Calculated properties

r2SCAN+rVV10 with HSE06 band edges run on WO(P2O7) (space group C2/m), S on O's site, site 4i at 0.01 0 0.76, in the growth that favours it most finished: formation energy with Fermi level in mid gap = 0.65 eV
DFT (r2SCAN) run on IrRu3Y2 (space group P63/mmc) finished: field gradient Vzz (Ru) = -0.83 ×10²¹ V/m², field gradient's asymmetry (Ru) = 0.98, quadrupole coupling size (Ru) = 9.25 MHz, highest NQR line (Ru) = 2.45 MHz
DFT (r2SCAN) run on In3AuCa (space group P21/m) finished: field gradient Vzz (Au) = -12.9 ×10²¹ V/m², field gradient's asymmetry (Au) = 0.75
DFT (r2SCAN) run on magnesium sulfide (space group R3m) finished: hole Frohlich coupling = 2.56, hole polaron binding = 142 meV
DFT (r2SCAN) run on IrNiZr2 (space group P21/m) finished: quadrupole coupling size (Ir) = 485 MHz, highest NQR line (Ir) = 245 MHz
DFT (r2SCAN) run on GaPtPd3 (space group Pnma) finished: field gradient Vzz (Pt) = -4.54 ×10²¹ V/m², field gradient's asymmetry (Pt) = 0.19
r2SCAN+rVV10 with HSE06 band edges run on P-3m1 SrZn2P2(0001) on Fm-3m PbS(111) (remark: this method missed its lab check) finished: valence offset (film less substrate) = 0.01 eV, conduction offset (film less substrate) = 1.16 eV
r2SCAN + SOC run on Sc5HfCo6 (space group Cmmm) finished: orbital moments (spins along c, Hf) = -0.023 μB
r2SCAN + SOC run on Mn3Sc2Si (space group P63/mmc) finished: magnetic anisotropy constant = 0.072 MJ/m³, magnetic anisotropy energy = 0.014 meV per magnetic atom, magnetic anisotropy field = 0.53 T, magnetic hardness parameter = 0.89, bound on the energy product = 23 kJ/m³
r2SCAN + SOC run on MnTl2Cl2F2 (space group I4/mmm) finished: orbital moments (spins along c, Mn) = 0.002 μB, orbital moments (spins along [1 −1 0], Mn) = 0.003 μB
r2SCAN + SOC run on Zn9Ti2Hf (space group R-3m) finished: orbital moments (spins along a, Ti) = -0.031 μB
GW (G0W0@r2SCAN) run on AlCuGeSe4 (space group I-4) finished: computed least direct gap = 2.18 eV, computed band gap with spin-orbit coupling = 2.06 eV, computed least direct gap with spin-orbit coupling = 2.11 eV [experimental value: AlCuGeSe4 (tetragonal): band gap 2.25 eV]
r2SCAN with HSE06 band edges run on Cu2WO4 (space group P-1), Ta on W's site, site 2i at 0.49 0.07 0.82 (remark: further charges may be stable) finished: transition level above valence band (0/-1) = 0.53 eV, transition level below conduction band (0/-1) = 1.80 eV
DFT (r2SCAN) run on Sn4PtNi3La2 (space group P-4m2) finished: field gradient Vzz (Pt) = -2.06 ×10²¹ V/m², field gradient's asymmetry (Pt) = 0.00
DFT (r2SCAN) run on AuPtY2 (space group Pmc21), gold-197 Mössbauer spectra finished: quadrupole splitting (Au) = -2.24 mm/s, field gradient Vzz (Au) = -18.7 ×10²¹ V/m², field gradient's asymmetry (Au) = 0.92
r2SCAN + SOC run on Bi2Ge3Se6 (space group R3m), p-type conduction (remark: The undoped crystal's own electrons and holes change the coefficient by 10 μV/K or more up to 10²⁰ per cm³ at 300 K, up to 10²¹ at 600 K and up to 10²¹ at 900 K, and the second set's often at heavier doping and lower temperature too. Those values, of which some even have their sign reversed, hang on the overlap, and on giving electrons and holes the same relaxation time. r2SCAN can close a real gap. HSE06 gives these bands no gap) finished: Seebeck coefficient at 600 K (doping 1e+20 per cm³) = -7 μV/K, Seebeck coefficient at 600 K (doping 1e+21 per cm³) = 1 μV/K
r2SCAN + SOC run on Pt8Fe2V (space group C2/m) finished: orbital moments (spins along [0.49 0 1], Fe) = 0.081 μB, orbital moments (spins along b, V) = 0.026 μB, orbital moments (spins along b, Fe) = 0.071 μB
DFT (r2SCAN) run on Pt12Fe3Mo (space group P4/mmm) finished: field gradient's asymmetry (Mo) = 0.17
DFT (r2SCAN) run on BaLaN4 (space group C2) finished: daylight through a 10 nm film = 73 %
DFT (r2SCAN) run on Ga6Au2Ba (space group P4/mmm) finished: quadrupole coupling size (Au) = 123 MHz, highest NQR line (Au) = 61.3 MHz
DFT (r2SCAN) run on TlPt5Si (space group P4/mmm) finished: permittivity at 633 nm (ε1) = -0.09
r2SCAN + SOC run on Ba2CrSnO6 (space group I4/mmm) finished: magnetic anisotropy constant = -0.19 MJ/m³, magnetic anisotropy energy = -0.16 meV per magnetic atom
DFT (r2SCAN) run on Al3AuRhNiZr3 (space group P-6) finished: quadrupole coupling size (Au) = 284 MHz, highest NQR line (Au) = 142 MHz
DFT (r2SCAN) run on Al4IrCo2 (space group R-3m) finished: quadrupole coupling size (Ir) = 39.2 MHz, highest NQR line (Ir) = 19.6 MHz